compound; symmetry; theory; shear modulus [GPa]; Young's modulus [GPa]; Poisson ratio; density [g/cm³]; hydrostatic bulk modulus [GPa]; universal anisotropy index
monoclinic Cu1 Pt2 Rh2; C2/m, no. 12; DFT (r2SCAN); 96.0; 256; 0.33; 15.7; 253; 0.39